Calculated properties

Within SCAN, WTe2 (tungsten telluride) (space group Pmn21, No. 31) is found to have a volume of 27.0 Å^3/atom.